Relaxed structures from a DFT study of the reaction N-H* + Y(MeCp)3 → N-Y(MeCp)2* + MeCpH (first ligand exchange) on β-Si3N4(0001) with 6.0 NH2 and 6.0 NH per nm²

They can include metastable forms, forms that only their symmetry keeps from distorting, and reference structures, such as a clean host or a free molecule. Many lattices were held, and may come from another functional. Learned potentials proposed many of the starting structures, and made any amorphous part.

A slab (18 C, 66 H, 69 N, 45 Si and 1 Y atoms), relaxed in r2SCAN+rVV10 with the first 60 atoms held:
199
Lattice="13.1581 0 0 -6.5791 11.3953 0 0 0 27.5" pbc="T T F"
H 10.907 0.976 6
H 6.859 1.361 6
H 1.971 1.461 6
H 4.328 4.775 6
H 0.28 5.159 6
H 8.55 5.26 6
H -2.251 8.573 6
H 6.859 8.958 6
H 1.971 9.058 6
H 4.546 1.866 6.36
H -0.657 2.727 6.36
H 9.268 3.005 6.359
H -2.033 5.664 6.36
H 5.922 6.525 6.36
H 2.69 6.803 6.359
H 4.546 9.463 6.36
H -0.657 10.323 6.36
H -3.89 10.602 6.359
N 8.772 0 7.197
Si 10.487 0.212 7.197
Si 7.731 1.378 7.197
Si 1.52 2.207 7.197
N -0.203 2.392 7.197
N 4.609 2.426 7.197
N 8.752 2.779 7.197
N 2.193 3.798 7.197
Si 3.908 4.011 7.197
Si 1.152 5.177 7.197
Si 8.099 6.006 7.197
N -1.97 6.225 7.197
N 6.376 6.19 7.197
N 2.173 6.577 7.197
N -4.386 7.597 7.197
Si -2.672 7.809 7.197
Si 7.731 8.975 7.197
Si 1.52 9.804 7.197
N -0.203 9.989 7.197
N 4.609 10.023 7.197
N -4.406 10.375 7.197
N 4.386 0 8.649
N 10.985 1.02 8.649
N 1.97 1.372 8.649
N 6.782 1.406 8.649
Si 5.059 1.591 8.649
Si -1.152 2.42 8.649
Si 9.251 3.586 8.649
N -2.193 3.798 8.649
N 4.406 4.818 8.649
N 0.203 5.205 8.649
N 8.549 5.171 8.649
Si -1.52 5.39 8.649
Si 5.427 6.218 8.649
Si 2.672 7.384 8.649
N 4.386 7.597 8.649
N -2.173 8.617 8.649
N 1.97 8.969 8.649
N 6.782 9.003 8.649
Si 5.059 9.188 8.649
Si -1.152 10.017 8.649
Si -3.908 11.183 8.649
Si 10.487 0.203 10.099
Si 7.738 1.389 10.099
Si 1.506 2.207 10.101
N -0.219 2.387 10.093
N 4.616 2.412 10.093
N 8.759 2.791 10.091
N 2.191 3.799 10.127
Si 3.911 3.997 10.099
Si 1.159 5.191 10.098
Si 8.085 6.007 10.101
N -1.966 6.212 10.091
N 6.359 6.193 10.096
N 2.179 6.596 10.098
N -4.384 7.597 10.13
Si -2.664 7.798 10.102
Si 7.739 8.985 10.101
Si 1.507 9.801 10.111
N -0.218 9.982 10.101
N 4.611 10.009 10.098
N -4.396 10.386 10.094
N 2.19 11.392 10.13
N 10.969 1.013 11.546
N 1.959 1.372 11.55
N 6.795 1.419 11.549
N 0.209 5.219 11.54
Si -1.509 5.383 11.549
Si 5.075 1.584 11.552
Si -1.164 2.404 11.553
Si 9.248 3.6 11.55
N -2.192 3.797 11.643
N 4.406 4.803 11.552
N 8.528 5.172 11.552
Si 5.412 6.205 11.554
Si 2.658 7.399 11.566
N -2.165 8.597 11.559
N 1.951 8.979 11.583
N 6.796 9.005 11.555
Si 5.076 9.184 11.553
Si -1.156 9.998 11.568
Si -3.906 11.197 11.552
N 4.381 7.596 11.661
N -2.186 11.389 11.652
N -0.158 2.397 12.931
N 4.548 2.45 12.925
N 8.756 2.729 12.93
N -2.032 6.246 12.929
N 6.418 6.211 12.937
N 2.161 6.508 12.946
N 4.586 10.08 12.926
N -4.407 10.326 12.934
Si 10.474 0.248 13.02
Si 7.719 1.375 13.014
Si 1.537 2.197 13.015
Si 3.889 4.021 13.01
Si 1.124 5.136 13.006
Si 8.114 6.001 13.016
Si -2.687 7.82 13.018
Si 7.733 8.96 13.013
N -0.16 10.005 12.97
Si 1.535 9.823 13.056
N 8.773 0.01 13.185
N 2.188 3.791 13.167
N 8.766 7.59 13.17
H 4.127 1.818 13.608
H 9.516 2.683 13.61
H -0.481 3.099 13.603
H -2.47 5.609 13.597
H 2.945 6.413 13.595
H 6.051 6.853 13.636
H -3.654 10.284 13.623
H -0.502 10.714 13.622
H 4.736 9.54 13.768
N 10.902 1.161 14.413
N 6.686 1.337 14.38
N 2.112 1.383 14.425
N 4.332 4.923 14.422
N 0.069 5.002 14.355
N 8.675 5.175 14.422
H 1.54 8.011 14.436
N -2.263 8.718 14.427
N 6.755 8.924 14.444
H 5.998 2.074 14.457
H -0.639 5.716 14.452
H 1.808 0.432 14.58
H 11.869 1.396 14.58
H 8.369 4.223 14.57
H 5.322 5.079 14.562
H 2.941 8.773 14.563
H -1.29 8.928 14.602
N 1.935 8.948 14.554
H 6.395 9.801 14.799
H 0.515 4.822 15.245
H 7.182 8.429 15.218
H 10.403 0.943 15.264
H 7.107 1.131 15.274
H 2.059 1.93 15.275
H 3.896 4.584 15.272
H 8.667 5.712 15.279
H -2.746 8.457 15.275
H 2.2 6.202 15.607
H 4.445 10.338 15.583
H -0.474 10.691 15.847
H -0.296 7.042 16.246
H 4.843 7.753 16.281
C 1.822 6.401 16.6
C 4.414 9.927 16.58
H 8.273 0.67 16.727
C -0.057 10.659 16.844
C 0.515 6.852 16.938
C 4.621 8.575 16.952
C 7.641 0.01 17.307
H -1.811 8.232 17.352
Y 2.02 8.968 17.365
H -2.682 9.76 17.491
C 4.179 10.675 17.75
H 10.566 0.344 17.801
C 2.557 6.266 17.787
H 3.589 5.949 17.854
C -1.873 9.163 17.924
C -0.596 9.942 17.929
C 0.473 6.998 18.339
C 4.502 8.507 18.356
C 1.225 11.126 18.679
C 1.742 6.666 18.872
H -0.38 7.302 18.928
H -2.173 8.898 18.941
C 4.216 9.799 18.859
H 4.642 7.626 18.967
C 0.225 10.2 19.054
H 8.552 0.153 19.333
H 0.064 9.806 20.051
C 2.089 6.614 20.326
C 4.092 10.169 20.305
H 4.024 11.252 20.429
H 3.127 6.905 20.514
H 1.962 5.603 20.727
H 3.209 9.727 20.78
H 1.446 7.278 20.911
H 4.964 9.829 20.872

A slab (18 C, 66 H, 69 N, 45 Si and 1 Y atoms), relaxed in r2SCAN+rVV10 with the first 60 atoms held:
199
Lattice="13.1581 0 0 -6.5791 11.3953 0 0 0 27.5" pbc="T T F"
H 10.907 0.976 6
H 6.859 1.361 6
H 1.971 1.461 6
H 4.328 4.775 6
H 0.28 5.159 6
H 8.55 5.26 6
H -2.251 8.573 6
H 6.859 8.958 6
H 1.971 9.058 6
H 4.546 1.866 6.36
H -0.657 2.727 6.36
H 9.268 3.005 6.359
H -2.033 5.664 6.36
H 5.922 6.525 6.36
H 2.69 6.803 6.359
H 4.546 9.463 6.36
H -0.657 10.323 6.36
H -3.89 10.602 6.359
N 8.772 0 7.197
Si 10.487 0.212 7.197
Si 7.731 1.378 7.197
Si 1.52 2.207 7.197
N -0.203 2.392 7.197
N 4.609 2.426 7.197
N 8.752 2.779 7.197
N 2.193 3.798 7.197
Si 3.908 4.011 7.197
Si 1.152 5.177 7.197
Si 8.099 6.006 7.197
N -1.97 6.225 7.197
N 6.376 6.19 7.197
N 2.173 6.577 7.197
N -4.386 7.597 7.197
Si -2.672 7.809 7.197
Si 7.731 8.975 7.197
Si 1.52 9.804 7.197
N -0.203 9.989 7.197
N 4.609 10.023 7.197
N -4.406 10.375 7.197
N 4.386 0 8.649
N 10.985 1.02 8.649
N 1.97 1.372 8.649
N 6.782 1.406 8.649
Si 5.059 1.591 8.649
Si -1.152 2.42 8.649
Si 9.251 3.586 8.649
N -2.193 3.798 8.649
N 4.406 4.818 8.649
N 0.203 5.205 8.649
N 8.549 5.171 8.649
Si -1.52 5.39 8.649
Si 5.427 6.218 8.649
Si 2.672 7.384 8.649
N 4.386 7.597 8.649
N -2.173 8.617 8.649
N 1.97 8.969 8.649
N 6.782 9.003 8.649
Si 5.059 9.188 8.649
Si -1.152 10.017 8.649
Si -3.908 11.183 8.649
Si 10.49 0.198 10.098
Si 7.738 1.386 10.099
Si 1.507 2.206 10.1
N -0.216 2.386 10.09
N 4.614 2.414 10.091
N 8.759 2.788 10.088
N 2.193 3.799 10.131
Si 3.912 3.999 10.101
Si 1.161 5.193 10.098
Si 8.083 6.007 10.1
N -1.966 6.211 10.09
N 6.357 6.194 10.097
N 2.179 6.598 10.102
N -4.387 7.598 10.133
Si -2.664 7.798 10.099
Si 7.734 8.987 10.1
Si 1.509 9.797 10.124
N -0.216 9.986 10.097
N 4.613 10.006 10.097
N -4.397 10.385 10.092
N 2.192 11.392 10.137
N 10.99 0.998 11.547
N 1.959 1.367 11.549
N 6.791 1.424 11.55
Si 5.071 1.583 11.547
Si -1.16 2.4 11.549
Si 9.25 3.598 11.544
N 0.211 5.214 11.542
N 8.528 5.168 11.548
Si -1.506 5.376 11.544
N -2.19 3.791 11.634
N 4.408 4.803 11.556
Si 5.409 6.212 11.558
Si 2.649 7.407 11.576
N -2.156 8.596 11.554
N 1.944 8.982 11.599
N 6.787 9.018 11.553
Si 5.064 9.188 11.566
Si -1.148 10.003 11.564
Si -3.904 11.191 11.55
N -2.187 11.389 11.645
N 4.375 7.599 11.667
N -0.154 2.402 12.927
N 4.536 2.443 12.922
N 8.766 2.728 12.925
N -2.034 6.231 12.926
N 6.417 6.215 12.939
N 2.156 6.501 12.949
N -4.393 10.309 12.93
Si 10.462 0.246 13.014
Si 7.725 1.376 13.007
Si 1.538 2.193 13.011
Si 3.888 4.021 13.01
Si 1.128 5.133 13.008
Si 8.111 5.997 13.01
Si -2.685 7.807 12.998
Si 7.735 8.947 13
N -0.155 10.032 12.959
N 4.551 10.06 12.955
Si 1.546 9.797 13.12
N 8.765 0.016 13.204
N 2.189 3.784 13.179
N 8.774 7.583 13.161
H 4.1 1.809 13.595
H 9.544 2.656 13.585
H -0.471 3.115 13.59
H -2.5 5.597 13.579
H 2.912 6.459 13.633
H 6.098 6.912 13.616
H 4.098 9.427 13.62
H -3.637 10.258 13.614
H -0.507 10.721 13.624
N 10.893 1.211 14.382
N 2.1 1.358 14.423
N 6.69 1.411 14.395
H 6.002 2.158 14.354
N 4.347 4.905 14.429
N 0.064 4.988 14.353
N 8.681 5.168 14.416
H -0.664 5.683 14.434
H 1.704 8.024 14.425
N -2.227 8.704 14.405
H -1.237 8.924 14.441
N 6.736 8.867 14.402
H 1.767 0.409 14.543
H 11.867 1.432 14.534
H 8.392 4.206 14.533
H 5.331 5.13 14.51
H 6.043 9.599 14.47
N 2.001 8.996 14.57
H 10.42 0.968 15.24
H 0.489 4.795 15.249
H 7.198 1.457 15.27
H 1.983 1.894 15.275
H 3.997 4.494 15.286
H 8.596 5.693 15.277
H -2.554 8.295 15.272
H 7.248 8.781 15.271
H 4.88 10.535 15.576
H 2.193 5.917 15.864
H -0.182 7.191 15.918
H -1.143 11.284 15.898
H -0.759 9.628 16.267
H 1.438 11.292 16.296
H 5.413 8.072 16.548
C 4.68 10.177 16.574
C 1.75 6.416 16.717
C 0.508 7.093 16.746
C -0.718 10.642 16.685
Y 2.375 8.944 16.795
C 0.668 11.07 17.035
C 4.956 8.889 17.093
H -3.509 10.887 17.385
H 10.348 0.579 17.532
C 4.063 10.931 17.594
H -3.033 9.276 17.888
C 2.355 6.562 17.989
C 0.364 7.667 18.029
C -1.462 10.724 17.976
C -2.89 10.342 18.106
H 3.307 6.141 18.287
H -0.48 8.247 18.385
C 4.539 8.876 18.446
C 0.697 11.386 18.357
C 1.497 7.329 18.81
C 3.986 10.132 18.767
H 8.126 0.393 18.894
C -0.61 11.154 18.941
H 4.644 8.046 19.132
H -3.27 10.534 19.111
H -0.857 11.308 19.984
C 3.552 10.588 20.128
H 10.208 0.281 20.214
C 1.664 7.612 20.268
H 2.523 10.311 20.378
H 2.705 7.804 20.537
H 1.069 8.477 20.576
H 1.326 6.76 20.869
H 4.192 10.154 20.901

A slab (18 C, 66 H, 69 N, 45 Si and 1 Y atoms), relaxed in r2SCAN+rVV10 with the first 60 atoms held:
199
Lattice="13.1581 0 0 -6.5791 11.3953 0 0 0 27.5" pbc="T T F"
H 10.907 0.976 6
H 6.859 1.361 6
H 1.971 1.461 6
H 4.328 4.775 6
H 0.28 5.159 6
H 8.55 5.26 6
H -2.251 8.573 6
H 6.859 8.958 6
H 1.971 9.058 6
H 4.546 1.866 6.36
H -0.657 2.727 6.36
H 9.269 3.005 6.359
H -2.033 5.664 6.36
H 5.922 6.525 6.36
H 2.689 6.803 6.359
H 4.546 9.463 6.36
H -0.657 10.323 6.36
H -3.89 10.602 6.359
N 8.772 0 7.197
Si 10.487 0.212 7.197
Si 7.731 1.379 7.197
Si 1.52 2.207 7.197
N -0.203 2.392 7.197
N 4.609 2.426 7.197
N 8.752 2.779 7.197
N 2.193 3.798 7.197
Si 3.908 4.011 7.197
Si 1.152 5.177 7.197
Si 8.099 6.006 7.197
N -1.97 6.225 7.197
N 6.376 6.191 7.197
N 2.173 6.577 7.197
N -4.386 7.597 7.197
Si -2.672 7.809 7.197
Si 7.731 8.975 7.197
Si 1.52 9.804 7.197
N -0.203 9.989 7.197
N 4.609 10.023 7.197
N -4.406 10.375 7.197
N 4.386 0 8.649
N 10.985 1.02 8.649
N 1.97 1.372 8.649
N 6.783 1.406 8.649
Si 5.059 1.591 8.649
Si -1.152 2.42 8.649
Si 9.251 3.586 8.649
N -2.193 3.799 8.649
N 4.406 4.818 8.649
N 0.203 5.205 8.649
N 8.549 5.171 8.649
Si -1.52 5.389 8.649
Si 5.427 6.218 8.649
Si 2.672 7.384 8.649
N 4.386 7.597 8.649
N -2.173 8.617 8.649
N 1.97 8.969 8.649
N 6.782 9.003 8.649
Si 5.059 9.188 8.649
Si -1.152 10.017 8.649
Si -3.908 11.183 8.649
Si 10.489 0.204 10.101
Si 7.74 1.39 10.099
Si 1.505 2.207 10.099
N -0.219 2.388 10.091
N 4.616 2.413 10.09
N 8.761 2.791 10.092
N 2.19 3.799 10.126
Si 3.91 3.996 10.097
Si 1.158 5.191 10.098
Si 8.087 6.007 10.101
N -1.964 6.213 10.092
N 6.361 6.191 10.095
N 2.178 6.596 10.1
N -4.383 7.597 10.129
Si -2.663 7.799 10.102
Si 7.738 8.983 10.101
Si 1.509 9.801 10.11
N -0.216 9.982 10.1
N 4.609 10.007 10.1
N -4.397 10.385 10.091
N 2.191 11.393 10.129
N 10.968 1.016 11.549
N 1.961 1.371 11.545
N 6.796 1.425 11.549
Si 5.077 1.584 11.547
N 4.404 4.802 11.55
N 0.21 5.221 11.543
Si -3.902 11.197 11.547
Si -1.165 2.405 11.551
Si 9.251 3.6 11.552
N -2.19 3.801 11.644
N 8.528 5.17 11.552
Si -1.507 5.388 11.553
Si 5.412 6.203 11.551
Si 2.658 7.398 11.569
N -2.162 8.599 11.559
N 1.954 8.979 11.581
N 6.795 9 11.556
Si 5.073 9.178 11.556
Si -1.151 9.999 11.569
N -2.182 11.389 11.647
N 4.38 7.589 11.656
N -0.155 2.399 12.926
N 4.535 2.447 12.915
N 8.763 2.73 12.935
N 6.418 6.205 12.936
N -2.024 6.253 12.938
N 4.574 10.063 12.929
N -4.402 10.328 12.927
Si 10.487 0.237 13.026
Si 7.72 1.379 13.016
Si 1.538 2.197 13.009
Si 3.887 4.019 13.004
Si 1.123 5.136 13.009
Si 8.115 5.996 13.017
N 2.157 6.511 12.958
Si -2.688 7.826 13.019
Si 7.744 8.96 13.008
N -0.153 10.009 12.973
Si 1.544 9.828 13.051
N 8.78 0.018 13.18
N 2.187 3.791 13.165
N 8.766 7.584 13.161
H 4.101 1.814 13.59
H 9.518 2.691 13.62
H -0.47 3.113 13.591
H -2.469 5.617 13.602
H 2.937 6.406 13.611
H -3.645 10.268 13.613
H -0.481 10.726 13.627
H 6.026 6.806 13.655
H 4.945 9.633 13.772
N 10.967 1.101 14.429
N 6.659 1.35 14.365
N 2.116 1.38 14.416
H 5.948 2.069 14.354
N 4.327 4.914 14.421
N 0.07 4.97 14.356
N 8.677 5.178 14.426
H 1.762 7.989 14.392
N -2.29 8.758 14.416
N 6.78 9.002 14.443
H 11.929 1.393 14.527
H -0.645 5.668 14.491
H -1.324 9.025 14.548
N 2.019 8.971 14.532
H 3.04 8.958 14.506
H 1.848 0.417 14.56
H 8.375 4.227 14.587
H 5.315 5.053 14.592
H 6.583 9.914 14.835
H 0.504 4.741 15.239
H 7.037 8.381 15.198
H 10.517 0.901 15.309
H 7.071 1.263 15.284
H 2.075 1.915 15.274
H 3.867 4.588 15.262
H 8.685 5.719 15.28
H -2.7 8.424 15.279
H 4.5 7.581 15.358
H -0.248 7.44 15.495
H 8.673 0.296 15.654
H 4.907 10.124 16.234
H 1.798 5.906 16.344
C 4.461 7.93 16.383
C 0.081 7.324 16.517
H -0.335 10.894 16.476
C 8.386 0.108 16.679
C 4.687 9.255 16.843
C 1.146 6.505 16.965
C 0.533 11.042 17.106
Y 2.088 8.942 17.247
H 4.008 6.058 17.491
C 4.219 7.12 17.507
C -0.471 7.97 17.64
H -1.29 8.678 17.631
C 9.223 0.179 17.807
H 10.26 0.491 17.812
C 4.577 9.239 18.25
C 1.247 6.662 18.364
C 0.61 10.821 18.496
C 4.274 7.922 18.67
C 0.251 7.573 18.791
H 4.725 10.08 18.913
C 1.92 11.13 18.938
H 1.946 6.152 19.013
H -0.197 10.489 19.133
C 4.145 7.457 20.088
H 4.349 6.386 20.167
C -0.055 7.938 20.211
H -0.921 8.6 20.269
C 2.421 11.075 20.349
H 9.862 0.338 20.481
H 3.145 7.621 20.508
H 4.854 7.978 20.736
H 0.779 8.446 20.709
H 2.738 10.07 20.652
H -0.285 7.047 20.802
H 1.649 11.394 21.054

A slab (18 C, 66 H, 69 N, 45 Si and 1 Y atoms), relaxed in r2SCAN+rVV10 with the first 60 atoms held:
199
Lattice="13.1581 0 0 -6.5791 11.3953 0 0 0 27.5" pbc="T T F"
H 10.907 0.976 6
H 6.859 1.361 6
H 1.971 1.461 6
H 4.328 4.775 6
H 0.28 5.159 6
H 8.55 5.26 6
H -2.251 8.573 6
H 6.859 8.958 6
H 1.971 9.058 6
H 4.546 1.866 6.36
H -0.657 2.727 6.36
H 9.269 3.005 6.359
H -2.033 5.664 6.36
H 5.922 6.525 6.36
H 2.689 6.803 6.359
H 4.546 9.463 6.36
H -0.657 10.323 6.36
H -3.89 10.602 6.359
N 8.772 0 7.197
Si 10.487 0.212 7.197
Si 7.731 1.379 7.197
Si 1.52 2.207 7.197
N -0.203 2.392 7.197
N 4.609 2.426 7.197
N 8.752 2.779 7.197
N 2.193 3.798 7.197
Si 3.908 4.011 7.197
Si 1.152 5.177 7.197
Si 8.099 6.006 7.197
N -1.97 6.225 7.197
N 6.376 6.191 7.197
N 2.173 6.577 7.197
N -4.386 7.597 7.197
Si -2.672 7.809 7.197
Si 7.731 8.975 7.197
Si 1.52 9.804 7.197
N -0.203 9.989 7.197
N 4.609 10.023 7.197
N -4.406 10.375 7.197
N 4.386 0 8.649
N 10.985 1.02 8.649
N 1.97 1.372 8.649
N 6.783 1.406 8.649
Si 5.059 1.591 8.649
Si -1.152 2.42 8.649
Si 9.251 3.586 8.649
N -2.193 3.799 8.649
N 4.406 4.818 8.649
N 0.203 5.205 8.649
N 8.549 5.171 8.649
Si -1.52 5.389 8.649
Si 5.427 6.218 8.649
Si 2.672 7.384 8.649
N 4.386 7.597 8.649
N -2.173 8.617 8.649
N 1.97 8.969 8.649
N 6.782 9.003 8.649
Si 5.059 9.188 8.649
Si -1.152 10.017 8.649
Si -3.908 11.183 8.649
Si 10.488 0.204 10.101
Si 7.739 1.39 10.099
Si 1.504 2.207 10.099
N -0.22 2.388 10.092
N 4.615 2.412 10.089
N 8.761 2.791 10.092
N 2.19 3.799 10.127
Si 3.91 3.996 10.096
Si 1.158 5.191 10.099
Si 8.087 6.007 10.101
N -1.964 6.213 10.092
N 6.361 6.191 10.094
N 2.178 6.597 10.1
N -4.383 7.596 10.129
Si -2.662 7.799 10.102
Si 7.739 8.983 10.1
Si 1.508 9.801 10.11
N -0.217 9.982 10.1
N 4.61 10.008 10.1
N -4.397 10.385 10.092
N 2.191 11.393 10.13
N 1.958 1.371 11.547
N 6.795 1.425 11.548
Si 5.075 1.583 11.545
N 4.405 4.802 11.547
N 0.211 5.222 11.545
Si 5.412 6.203 11.55
Si -3.903 11.197 11.548
N 10.968 1.015 11.551
Si -1.166 2.405 11.552
Si 9.251 3.6 11.552
N -2.19 3.801 11.644
N 8.528 5.17 11.552
Si -1.507 5.388 11.554
Si 2.659 7.399 11.569
N -2.161 8.598 11.56
N 1.954 8.979 11.582
N 6.796 9 11.555
Si 5.074 9.179 11.555
Si -1.151 9.999 11.569
N -2.183 11.388 11.647
N 4.381 7.59 11.655
N -0.157 2.401 12.929
N 4.53 2.446 12.911
N 8.762 2.728 12.935
N 6.419 6.208 12.934
N -2.022 6.253 12.939
N 4.574 10.064 12.928
N -4.403 10.328 12.928
Si 10.485 0.237 13.027
Si 7.718 1.378 13.016
Si 1.536 2.198 13.01
Si 3.884 4.019 12.999
Si 1.125 5.14 13.011
Si 8.116 5.997 13.017
N 2.16 6.512 12.955
Si -2.687 7.825 13.019
Si 7.743 8.959 13.008
N -0.154 10.01 12.973
Si 1.543 9.825 13.054
N 8.777 0.017 13.184
N 2.185 3.792 13.166
N 8.767 7.584 13.162
H 4.093 1.813 13.585
H 9.517 2.69 13.62
H -0.475 3.109 13.596
H -2.464 5.616 13.605
H 2.938 6.412 13.612
H 6.033 6.823 13.646
H -3.647 10.269 13.614
H -0.482 10.728 13.626
H 4.911 9.613 13.773
H 5.937 2.071 14.339
N 10.962 1.099 14.432
N 2.114 1.381 14.416
N 6.651 1.354 14.36
N 4.333 4.915 14.409
N 0.08 4.989 14.367
N 8.675 5.177 14.426
H 1.719 7.99 14.409
N -2.287 8.756 14.416
N 6.774 8.986 14.44
H 11.924 1.385 14.541
H -0.631 5.691 14.504
H 3.024 8.92 14.521
H -1.322 9.027 14.547
N 2.004 8.965 14.54
H 1.843 0.419 14.563
H 8.374 4.227 14.588
H 5.323 5.059 14.564
H 6.549 9.893 14.826
H 0.516 4.752 15.247
H 7.059 8.382 15.199
H 10.499 0.908 15.309
H 7.052 1.27 15.284
H 2.08 1.915 15.274
H 3.888 4.59 15.258
H 8.691 5.719 15.279
H -2.7 8.43 15.281
H 4.503 7.447 15.438
H 8.634 0.29 15.644
H -0.295 7.46 15.591
H 4.781 10.077 16.076
H 1.78 5.949 16.381
C 4.466 7.88 16.432
H -0.364 10.871 16.489
C 0.059 7.348 16.606
C 8.349 0.123 16.673
C 4.635 9.255 16.767
C 1.143 6.539 17.027
C 0.504 11.044 17.112
H 5.163 5.197 17.3
Y 2.078 8.969 17.292
H 3.401 5.184 17.371
C 4.323 7.144 17.627
C -0.474 7.985 17.742
C 9.187 0.232 17.795
H 10.216 0.567 17.787
C 4.296 5.658 17.786
H -1.302 8.682 17.753
C 4.574 9.362 18.17
C 1.276 6.694 18.425
C 0.589 10.855 18.507
C 4.343 8.072 18.694
H 4.34 5.385 18.844
H 4.694 10.262 18.754
C 0.282 7.597 18.874
C 1.895 11.192 18.938
H 1.995 6.194 19.06
H -0.211 10.526 19.155
H 4.281 7.815 19.746
C 0.012 7.959 20.301
C 2.402 11.161 20.348
H -0.785 8.702 20.379
H 9.715 0.557 20.518
H 2.889 10.212 20.603
H 0.895 8.366 20.805
H -0.307 7.081 20.872
H 1.586 11.305 21.061

A slab (18 C, 66 H, 69 N, 45 Si and 1 Y atoms), relaxed in r2SCAN+rVV10 with the first 60 atoms held:
199
Lattice="13.1581 0 0 -6.5791 11.3953 0 0 0 27.5" pbc="T T F"
H 10.907 0.976 6
H 6.859 1.361 6
H 1.971 1.461 6
H 4.328 4.775 6
H 0.28 5.159 6
H 8.55 5.26 6
H -2.251 8.573 6
H 6.859 8.958 6
H 1.971 9.058 6
H 4.546 1.866 6.36
H -0.657 2.727 6.36
H 9.269 3.005 6.359
H -2.033 5.664 6.36
H 5.922 6.525 6.36
H 2.689 6.803 6.359
H 4.546 9.463 6.36
H -0.657 10.323 6.36
H -3.89 10.602 6.359
N 8.772 0 7.197
Si 10.487 0.212 7.197
Si 7.731 1.379 7.197
Si 1.52 2.207 7.197
N -0.203 2.392 7.197
N 4.609 2.426 7.197
N 8.752 2.779 7.197
N 2.193 3.798 7.197
Si 3.908 4.011 7.197
Si 1.152 5.177 7.197
Si 8.099 6.006 7.197
N -1.97 6.225 7.197
N 6.376 6.191 7.197
N 2.173 6.577 7.197
N -4.386 7.597 7.197
Si -2.672 7.809 7.197
Si 7.731 8.975 7.197
Si 1.52 9.804 7.197
N -0.203 9.989 7.197
N 4.609 10.023 7.197
N -4.406 10.375 7.197
N 4.386 0 8.649
N 10.985 1.02 8.649
N 1.97 1.372 8.649
N 6.783 1.406 8.649
Si 5.059 1.591 8.649
Si -1.152 2.42 8.649
Si 9.251 3.586 8.649
N -2.193 3.799 8.649
N 4.406 4.818 8.649
N 0.203 5.205 8.649
N 8.549 5.171 8.649
Si -1.52 5.389 8.649
Si 5.427 6.218 8.649
Si 2.672 7.384 8.649
N 4.386 7.597 8.649
N -2.173 8.617 8.649
N 1.97 8.969 8.649
N 6.782 9.003 8.649
Si 5.059 9.188 8.649
Si -1.152 10.017 8.649
Si -3.908 11.183 8.649
Si 10.49 0.205 10.099
Si 7.739 1.389 10.101
Si 1.506 2.209 10.099
N -0.218 2.394 10.089
N 4.616 2.41 10.091
N 8.76 2.792 10.093
N 2.191 3.801 10.13
Si 3.913 3.995 10.099
Si 1.158 5.193 10.103
Si 8.086 6.007 10.1
N -1.961 6.212 10.094
N 6.361 6.191 10.093
N 2.178 6.598 10.1
N -4.384 7.596 10.128
Si -2.663 7.797 10.098
Si 7.738 8.984 10.101
Si 1.509 9.802 10.11
N -0.216 9.983 10.098
N 4.608 10.008 10.098
N -4.401 10.388 10.093
N 2.192 11.393 10.131
N 10.978 1.017 11.543
N 1.962 1.377 11.548
Si 5.076 1.577 11.548
Si -1.163 2.413 11.548
N 4.413 4.795 11.549
Si 5.412 6.201 11.549
N -2.167 8.598 11.55
N 6.796 1.416 11.554
Si 9.248 3.602 11.555
N -2.191 3.805 11.648
N 0.216 5.232 11.559
N 8.527 5.173 11.553
Si -1.505 5.394 11.561
Si 2.664 7.403 11.565
N 1.954 8.98 11.581
N 6.79 9.001 11.553
Si 5.071 9.18 11.551
Si -1.156 9.998 11.563
Si -3.911 11.197 11.552
N -2.189 11.385 11.647
N 4.383 7.592 11.65
N -0.138 2.437 12.914
N 4.554 2.435 12.922
N 8.754 2.731 12.938
N 6.419 6.215 12.929
N -2.026 6.26 12.944
N 4.578 10.07 12.924
N -4.422 10.332 12.934
Si 10.492 0.247 13.021
Si 7.722 1.372 13.021
Si 1.551 2.212 13.011
Si 3.911 4.011 13.012
Si 1.146 5.153 13.02
Si 8.111 6 13.016
N 2.182 6.521 12.957
Si -2.703 7.832 13.008
Si 7.724 8.962 13.009
N -0.153 10.017 12.96
Si 1.541 9.827 13.053
N 8.786 0.015 13.184
N 2.205 3.803 13.179
N 8.753 7.59 13.163
H 4.128 1.806 13.605
H 9.517 2.683 13.615
H -0.468 3.131 13.589
H -2.475 5.624 13.608
H 2.972 6.413 13.598
H 6.032 6.823 13.645
H -3.654 10.254 13.608
H -0.486 10.723 13.621
H 4.834 9.588 13.778
N 10.995 1.152 14.38
N 6.697 1.304 14.408
N 2.113 1.387 14.417
H 11.964 1.43 14.433
N 4.39 4.897 14.4
N 0.121 5.051 14.402
N 8.674 5.182 14.424
H 1.703 7.989 14.405
N -2.309 8.801 14.367
H 6.005 2.039 14.484
H 5.373 5.072 14.545
H -0.606 5.742 14.518
N 6.744 8.965 14.456
H -1.337 9.059 14.461
H 1.843 0.425 14.558
H 8.381 4.228 14.582
H 2.978 8.947 14.591
N 1.959 8.971 14.552
H 6.492 9.886 14.8
H 7.166 8.446 15.217
H 10.576 1.008 15.286
H 7.165 1.155 15.293
H 2.091 1.92 15.275
H 3.925 4.69 15.273
H 0.559 4.808 15.28
H 8.679 5.721 15.279
H -2.672 8.488 15.259
H 4.312 7.518 15.411
H 8.82 0.2 15.626
H -0.464 7.492 15.718
H 2.344 5.819 16.152
H -0.873 10.112 16.298
C 3.962 7.345 16.422
H 4.57 10.639 16.536
C 9.065 0.034 16.666
C -0.423 7.947 16.697
C 2.946 6.429 16.816
C -0.634 9.32 16.997
C 3.708 10.891 17.141
Y 1.958 8.917 17.332
C 4.5 7.912 17.587
H 5.291 8.646 17.63
H 7.2 0.599 17.735
C 8.211 0.214 17.77
C -0.142 7.277 17.901
H 0.036 6.217 18
C 2.877 6.415 18.223
C -0.481 9.471 18.388
H 1.513 4.77 18.459
C 3.585 10.72 18.535
C 3.8 7.383 18.697
H -0.601 10.389 18.945
C 2.299 11.157 18.934
C -0.149 8.221 18.959
C 2.17 5.401 19.063
H 4.346 10.339 19.204
H 2.903 4.738 19.535
H 4.013 7.588 19.74
H 1.571 5.84 19.864
C 1.814 11.257 20.345
C 0.035 7.958 20.424
H 0.73 11.379 20.395
H -0.464 7.033 20.726
H 1.088 7.865 20.715
H 8.838 0.727 20.848
H 2.078 10.373 20.933
H -0.389 8.773 21.014
